Crystal & Space group & Case & Theory & Remark & Result \\
\hline
ordered Sn$_{1.5}$Ge$_{1.5}$N$_{4}$ & #166 & (0001)-plane biaxial strain: +0.75% & PBE+D3(BJ) & doubtful & directionally averaged hole effective mass (harmonic mean) 1.050 m_0 \\
LaScAl2O6 & R32 & at 7.5 GPa & LAK & - & directionally averaged hole effective mass (harmonic mean) 1.051 m_0 \\
Pb$_{2}$TiSnO$_{6}$ & #25 & +0.5% uniaxial deformation along [100] & PBE & - & directionally averaged hole effective mass (harmonic mean) 0.620 m_0; E$_{strained}$ − E$_{unstrained}$ 0.135 meV/atom; uniaxial normal stress (compression negative) 0.542 GPa \\
rock-salt silver chloride & - & (001)-plane biaxial strain: +0.5% & GFN1-xTB (tight binding) & - & directionally averaged hole effective mass (harmonic mean) 0.962 m_0; E$_{strained}$ − E$_{unstrained}$ 0.370 meV/atom; average in-plane stress (σ$_{xx}$ + σ$_{yy}$)/2 (tensile > 0) 0.567 GPa \\
BaCdAsF & P4/nmm & on the lattice of BaCdSbF & r²SCAN & - & directionally averaged hole effective mass (harmonic mean) 0.435 m_0 \\
periclase (magnesium oxide) & - & +2.4% biaxial strain parallel to (001), zero out-of-plane strain & PBEsol & - & directionally averaged hole effective mass (harmonic mean) 0.826 m_0; E$_{strained}$ − E$_{unstrained}$ 11.44 meV/atom; average in-plane stress (σ$_{xx}$ + σ$_{yy}$)/2 (tensile > 0) 8.045 GPa \\
ordered In$_{0.25}$Al$_{0.75}$P$_{0.5}$As$_{0.5}$ & #25 & +1.6% uniaxial deformation along [100], cell otherwise fixed & r²SCAN & - & directionally averaged hole effective mass (harmonic mean) 0.282 m_0; E$_{strained}$ − E$_{unstrained}$ 2.595 meV/atom; uniaxial normal stress (compression negative) 2.253 GPa \\
InBN2 & P3m1 & - & LDA & - & directionally averaged hole effective mass (harmonic mean) 0.393 m_0 \\
Sn4S7Se & P3m1 & +1.5% uniaxial strain along [0001] & PBEsol+D3(BJ) & - & directionally averaged hole effective mass (harmonic mean) 0.532 m_0 \\
Ga6Te2Se3S & Cm & - & PBE+D3(BJ) & - & directionally averaged hole effective mass (harmonic mean) 0.239 m_0 \\
ordered Sr$_{0.5}$Ca$_{0.5}$TiO$_{3}$ & #121 & (001)-plane biaxial strain: -3.6% & r²SCAN+D3(BJ)-ATM & - & directionally averaged hole effective mass (harmonic mean) 0.883 m_0; E$_{strained}$ − E$_{unstrained}$ 32.93 meV/atom; average in-plane stress (σ$_{xx}$ + σ$_{yy}$)/2 (tensile > 0) -13.37 GPa \\
scheelite hafnium germanate & - & [100]–[001] shear strain: +2.25% & PBEsol & doubtful & directionally averaged hole effective mass (harmonic mean) 1.352 m_0 \\
ordered In$_{0.25}$Ga$_{0.75}$Te & #156 & - & PBE+D3(BJ) & doubtful: the gap is so narrow that the bands may be inverted & directionally averaged hole effective mass (harmonic mean) 0.095 m_0 \\
HfSiC$_{2}$ & #156 & - & PBEsol & - & directionally averaged hole effective mass (harmonic mean) 0.794 m_0 \\
Y4AsO4Cl & P2/m & +1% uniaxial strain along [010], other dimensions held & LDA & - & directionally averaged hole effective mass (harmonic mean) 0.698 m_0; E$_{strained}$ − E$_{unstrained}$ 1.024 meV/atom; uniaxial normal stress (compression negative) 2.004 GPa \\
Ga$_{3}$AlIn$_{2}$N$_{6}$ & #157 & +3% uniaxial deformation along [1$\bar{1}$00] & r²SCAN & - & directionally averaged hole effective mass (harmonic mean) 0.420 m_0; E$_{strained}$ − E$_{unstrained}$ 8.161 meV/atom; uniaxial normal stress (compression negative) 6.904 GPa \\
BaSnGe3O9 & P-6c2 & at 4 GPa & WC & - & directionally averaged hole effective mass (harmonic mean) 3.687 m_0 \\
LiCoOSe & #160 & P = 4.5 GPa & PBEsol & doubtful & directionally averaged hole effective mass (harmonic mean) 3.077 m_0 \\
ZnAl$_{2}$HfO$_{6}$ & #164 & - & PBE+D3(BJ) & - & directionally averaged hole effective mass (harmonic mean) 1.657 m_0 \\
ordered W$_{0.5}$Mo$_{0.5}$S$_{0.25}$Se$_{1.75}$ & #156 & (0001)-plane biaxial strain: -1.6% & optB88-vdW & - & directionally averaged hole effective mass (harmonic mean) 1.252 m_0 \\
Ge2SSe & P21/m & +3.6% biaxial strain in the (001) plane & rev-vdW-DF2 & doubtful & directionally averaged hole effective mass (harmonic mean) 0.585 m_0 \\
Sr$_{2}$HfSnO$_{6}$ & #87 & - & PBE & doubtful & directionally averaged hole effective mass (harmonic mean) 2.330 m_0 \\
ordered GaSe$_{0.25}$S$_{0.75}$ & #156 & (0001)-plane biaxial strain: +1% & r²SCAN+D3(BJ) & - & directionally averaged hole effective mass (harmonic mean) 0.419 m_0; E$_{strained}$ − E$_{unstrained}$ 1.722 meV/atom; average in-plane stress (σ$_{xx}$ + σ$_{yy}$)/2 (tensile > 0) 1.377 GPa \\
Sr$_{2}$AlNbO$_{6}$ (strontium aluminum niobate) & #123 & lattice parameters set to Sr$_{2}$ScNbO$_{6}$ values & LDA & - & directionally averaged hole effective mass (harmonic mean) 1.348 m_0 \\